SiO2 on polar 4H-SiC surfaces, C atom (bonded to 4 Si at 1.86 to 1.90 Å; 0.7 Å into the 4H-SiC from the interface at the C face (000-1) of 4H-SiC) in a stack; r²SCAN ΔSCF on HSE06 geometries (remark: atoms' shifts narrowly missed their lab check; one small model of the interface); C 1s core-electron binding energy shift (ΔCEBE), with the 4H-SiC interior average set to zero 0.20 eV